Simulation summary

1. Rh$_5$Pt$_3$ (space group #119): MACE-MPA-0 (machine-learned potential) bulk modulus 264 GPa
2. PrNi$_5$ (space group #191), (0001) plane strained biaxially by +1.6%: PBEsol mean biaxial stress (tension positive) 2.496 GPa
3. MnNiGe$_4$ (space group #123): LDA (remark: doubtful: it includes the strain energy of another functional's geometry) heat of formation 0.02 eV/atom
4. SrBi$_2$NbO$_6$ (space group #146): PBEsol 589 nm reflectivity 17.96 %, 589 nm refractive index 2.400, 589 nm extinction coefficient 0.378, 193 nm refractive index 1.661, 193 nm extinction coefficient 1.662
5. Na$_2$Ga$_2$GeSn (space group #187): SevenNet-l3i5 (machine-learned potential) bulk modulus 34 GPa
6. In$_7$PAs$_4$Sb$_2$ (space group #160), (10-10) plane strained biaxially by +3%: PBEsol volume per atom 30.6 Å³ per atom
7. NiS$_2$ (space group #186): optB86b-vdW density of states within about 0.2 eV of the Fermi energy 0.364 states/eV per atom
8. C$_{10}$H$_8$Br$_2$F$_2$Sb$_2$Ni (space group #2): rVV10 ρ$_{calc}$ 3.204 g/cc, mean distance to the closest neighbouring atom 1.353 Å, lattice parameter a 3.819 Å, b-axis lattice constant 8.875 Å, c-axis length 9.758 Å, Ni-site bond length averaged over the 2 nearest neighbours 1.844 Å
9. Au$_2$GaAl$_2$ (space group #36): HSE06 volume per atom 17.8 Å³ per atom
10. MnGe$_2$ (space group #123), alternating spin-up and spin-down (110) planes: PBEsol calculated electronic band gap 0.00 eV
11. NaSbO$_3$ (space group #63), +2% uniaxial deformation along [010]: r²SCAN electron effective mass 0.44 m₀
12. TiZr$_5$N$_5$ (space group #12): r²SCAN volume per atom 12.7 Å³ per atom
13. MgLa$_2$FeO$_6$ (space group #12), pressurized to 2 GPa: MS-B86bl net magnetic moment μ 0.20 μB per atom
14. Cu$_2$HPS$_4$ (space group #1): TASK (remark: doubtful) electron effective mass 0.58 m₀
15. Ti4InN3 (space group P63/mmc): HSE06 calculated electronic band gap 0.00 eV
16. TaTiCo$_2$ (space group #11): PBEsol density of states within about 0.2 eV of the Fermi energy 0.794 states/eV per atom
17. Ag$_2$HgSbTe$_4$ (space group #121): MACE-MPA-0 (machine-learned potential) elastic modulus C$_{44}$ 6.31 GPa, polycrystalline Poisson's ratio ν (Hill average) 0.423, longitudinal sound speed in the polycrystalline material 2.628 km s⁻¹, speed of sound (shear waves, polycrystal) 0.958 km s⁻¹, Debye temperature from elastic constants 97.90 K
18. NpAlGa (space group #194): PBEsol+SOC density of states within about 0.4 eV of the Fermi energy 1.354 states/eV per atom, maximum site-projected spin moment 3.046 μ_B, largest orbital moment magnitude on any atom 2.426 μ_B, relative energy vs. the P6/mmm ordering with 20% heteroatomic pairs -10.15 meV atom⁻¹
19. C6H22F4N2Sn (space group P-1): PET-MAD-S 1.6+D3(BJ) (machine-learned potential) heat of formation -0.57 eV/atom
20. CaLaAuCd (space group F-43m): SCAN+rVV10 heat of formation -0.70 eV/atom
21. CrPt$_2$In (space group #123), +2.4% biaxial (001) strain at constant perpendicular cell length: HSE06 (remark: doubtful: the run may have ended in a false, metastable or unconverged electronic or spin state) net magnetic moment μ 0.03 μB per atom
22. In$_5$AlGa$_2$PAs$_7$ (space group #6), (100) plane strained biaxially by -1.5%: HSE06 calculated electronic band gap 0.87 eV
23. Fe$_2$AgIn$_3$ (space group #123): PBEsol+SOC density of states within about 0.2 eV of the Fermi energy 0.944 states/eV per atom, maximum site-projected spin moment 2.128 μ_B, largest orbital moment magnitude on any atom 0.106 μ_B
24. Fe4Ti3Si (space group Im-3m), at 10 GPa: mBEEF volume per atom 11.4 Å³ per atom